According to PBEsol, S in fcc Cu (at the Σ3 (111)[1-10] coherent twin STGB) (areal solute density 1.51 atoms/nm²) (remark: the same calculation in r2SCAN missed its lab check; the solute's site lies off the boundary plane) has a lowest segregation energy E_seg,min with respect to the most stable solute site in bulk Cu (negative if bound) of -0.02 eV.